DFT (PBEsol) gives W2Si (P-3m1) a formation energy from the elements of 0.14 eV per atom.
DFT-LDA gives Ta3Pd2Zn (P4mm) a mean density of states in a window of roughly ±0.2 eV centred on E_F of 0.761 states/eV per atom.
r²SCAN+D3(BJ) predicts that In3GaSe3S (R3m, #160) (2 GPa) has a theoretical bandgap energy of 0.91 eV.
DFT (r2SCAN) gives MgYAu2 (Fm-3m) a second-order elastic constant C44 of 13.46 GPa, a ν (Hill average) of 0.415, a longitudinal sound speed in the polycrystalline material of 3.344 km/s, a transverse acoustic velocity v_T in polycrystalline form of 1.272 km/s and a θ_D from elastic constants of 157.1 K.
DFT (PBEsol) predicts that LaRhSi3 (I4mm, #107) has a mean density of states in a window of roughly ±0.2 eV centred on E_F of 0.359 states/eV per atom.
DFT-LDA gives VPbO2 (R-3m) a mean density of states in a window of roughly ±0.2 eV centred on E_F of 0.991 states/eV per atom, an average electron speed at the Fermi level of 2.173 10⁵ m/s, a spin polarization P close to the Fermi level of 88.71 % and a largest single-site spin moment (m_max) of 1.490 Bohr magnetons.
HISS predicts that LaAgO (P4/nmm, #129) has a Voigt–Reuss–Hill shear modulus of 25.68 GPa, a VRH Young's modulus of 67.26 GPa, a second-order elastic constant C11 of 115.0 GPa, a second-order elastic constant C12 of 39.91 GPa, a second-order elastic constant C13 of 36.18 GPa and a second-order elastic constant C33 of 83.21 GPa.
DFT (r2SCAN) gives wurtzite magnesium selenide (P63mc, #186) (+1.5% equibiaxial strain in (11-20), other strain components zero) an E_strain of 3.980 meV atom⁻¹ and an average of the two in-plane principal stresses (tension taken as positive) of 1.574 GPa.
DFT (r2SCAN) gives Ti4Co3Cu (Pmmm) (+1.5% shear strain between [100] and [010]) (remark: doubtful; without LO-TO splitting) a highest phonon wavenumber at q = 0 (without LO–TO splitting) of 296 cm-1.
TM gives ZnGa2SnN4 (I-4) a hole effective mass (harmonic mean over directions) of 0.227 m_0.
DFT (r2SCAN) gives PtAu2 (C2/m, #12) (under uniaxial strain of -2.4% in the [100] direction) a mean density of states in a window of roughly ±0.2 eV centred on E_F of 0.492 states/eV per atom and a σ_uniaxial (tensile > 0) of -0.198 GPa.
DFT (PBEsol) predicts that Na2PbSe2O8 (R-3m, #166) has a lowest Γ-point phonon frequency excluding acoustic modes (imaginary reported as negative) of -77.70 cm-1, an average ε_∞ of 3.389, a n_∞ (orientational average) of 1.841 and a birefringence Δn (n_e − n_o) of -0.132.
PBEsol+DMFT predicts that CaRuO4 (I41/a, #88) ((001) in-plane biaxial strain of +1%) has a theoretical bandgap energy of 0.00 eV.
vdW-DF-cx predicts that PdIn2 (I4/mcm, #140) (remark: doubtful) has a mean density of states in a window of roughly ±0.2 eV centred on E_F of 0.377 states/eV per atom.
hybrid DFT (HSE06) predicts that InAlN2 (R-3m, #166) (3 GPa) has a theoretical bandgap energy of 3.24 eV. As measured, Al0.5In0.5N (alloy, wurtzite, P63mc) has an optical gap of 2.56 eV (film, sputtered on sapphire, degenerate n-type 10^20-10^21 cm-3, Burstein-Moss shifted).
SevenNet-0 (machine-learned potential) gives MgSc2GeO6 (R3, #146) a bulk elastic modulus of 158 GPa.
hybrid DFT (HSE06) predicts that Ca4Mg2BiAsSb2 (Pm, #6) has a transverse acoustic velocity v_T in polycrystalline form of 2.376 km/s and a θ_D from elastic constants of 255.6 K.
DFT (r2SCAN) gives ScNbFe4 (F-43m, #216) a mean density of states in a window of roughly ±0.2 eV centred on E_F of 0.653 states/eV per atom, a spin polarization P close to the Fermi level of 11.70 % and a largest single-site spin moment (m_max) of 2.473 Bohr magnetons.
DFT (PBEsol) predicts that BeHg2Zn2Te5 (R3m, #160) has a bulk elastic modulus of 47 GPa.
HSE06@PBE predicts that CaMg2Sb2 (P-3m1, #164) (2 GPa) has a theoretical bandgap energy of 1.24 eV.
DFT (r2SCAN) gives Al2Ga3BP6 (Pmm2, #25) a lowest Γ-point phonon frequency excluding acoustic modes (imaginary reported as negative) of 77.22 cm-1.
DFT (r2SCAN) gives HgGa4P4Te (R3m, #160) ((0001) in-plane biaxial strain of -2.4%) a mean atomic volume of 21.8 Å^3/atom.
WC gives Ag4Al3 (Immm) (+2% biaxial strain in the (001) plane) a mean density of states in a window of roughly ±0.2 eV centred on E_F of 0.286 states/eV per atom.
r²SCAN+D3(BJ)-ATM gives Ca2ZnO2Br2 (C2/m, #12) (remark: without LO-TO splitting) a highest phonon wavenumber at q = 0 (without LO–TO splitting) of 680 cm-1.